[r²SCAN+rVV10] Bi14Ni14Y16CsTe4 (#6): area-weighted mean surface energy from the Wulff construction = 0.48 J m⁻², largest {hkl} Wulff area fraction = 74 %, equilibrium morphology flatness = 4.99, energy of formation of a 5 nm nanocrystal = -0.725 eV per atom